Computed values

Calculations on monoclinic Zr₇As₄ (space group #12) with DFT-r2SCAN yield a surface energy for the energetically favored orientation and termination of 1.48 J/m^2.

With DFT-r2SCAN, we obtain for rhombohedral Ti₂CN (space group #166) a surface energy for the energetically favored orientation and termination of 1.57 J/m^2 and a WF of the most easily formed facet in its most stable termination of 3.41 eV.

Calculations on hexagonal Sc₃AlN₂ (space group #194) with DFT-r2SCAN yield a surface energy for the energetically favored orientation and termination of 1.38 J/m^2 and a WF of the most easily formed facet in its most stable termination of 3.09 eV.

With DFT-r2SCAN, we obtain for orthorhombic Y₂ReC₂ (space group #62) a surface energy for the energetically favored orientation and termination of 1.48 J/m^2.

With DFT-r2SCAN, we obtain for CaLa2C (space group P-3m1) a surface energy for the energetically favored orientation and termination of 0.48 J/m^2.

Calculations on tetragonal Ti₃PdAl₄ (space group #123) with DFT-r2SCAN yield a surface energy for the energetically favored orientation and termination of 1.69 J/m^2 and a WF of the most easily formed facet in its most stable termination of 4.59 eV.

With r2SCAN+rVV10, we obtain for cubic Mn₃GaC (space group #221) a surface energy for the energetically favored orientation and termination of 1.63 J/m^2 and a WF of the most easily formed facet in its most stable termination of 4.38 eV.

Calculations on tetragonal SrAu₂Sn₂ (space group #129) with DFT-r2SCAN yield a surface energy for the energetically favored orientation and termination of 0.59 J/m^2 and a WF of the most easily formed facet in its most stable termination of 4.03 eV.

With DFT-r2SCAN, we obtain for orthorhombic TiCoNi₂ (space group #38) a surface energy for the energetically favored orientation and termination of 2.25 J/m^2 and a WF of the most easily formed facet in its most stable termination of 4.84 eV.

With DFT-r2SCAN, we obtain for tetragonal Fe₃Co₄Si (space group #139) a surface energy for the energetically favored orientation and termination of 2.26 J/m^2 and a WF of the most easily formed facet in its most stable termination of 4.69 eV.

With DFT-r2SCAN, we obtain for cubic YZr₃N₄ (space group #221) a surface energy for the energetically favored orientation and termination of 1.22 J/m^2 and a WF of the most easily formed facet in its most stable termination of 1.60 eV.

Calculations on YCu4Ge2 (space group P42/mnm) with DFT-r2SCAN yield a surface energy for the energetically favored orientation and termination of 1.22 J/m^2 and a WF of the most easily formed facet in its most stable termination of 4.21 eV.